Computed values

* WMoS3Se, sheet, +1% in-plane uniaxial strain perpendicular to the shortest lattice vector: HSE in-plane strain perpendicular to the loading direction -0.218 %